First-principles data

r2SCAN run on In3Cu5O4 [C2], +2% biaxial strain in the (001) plane, other dimensions held finished: energy relative to the unstrained cell = 2.189 meV/atom, mean in-plane stress, positive in tension = 1.358 GPa
MEAM (force field) run on Ni2FeMn [#119], +0.75% uniaxial strain along [100] (remark: not the ground state) finished: volume = 12 Å³ per atom